Simulation summary

α-cristobalite SiO2(101) with 4.9 single silanols per nm², band of the C-C stretch of CH3 bonded to C (one mode per cell) at the reacting site after the step O-SiMe3* + AlMe2(OiPr) → O-AlMe(OiPr)* + SiMe4 (earlier: SiMe3(NMe2) binds at O-H and loses NMe2 as HNMe2), 1.6 nm² cell by PBEsol (remark: not checked against measurements; the product may have lower forms) => surface-normal component of the infrared intensity per cell 0.2 km/mol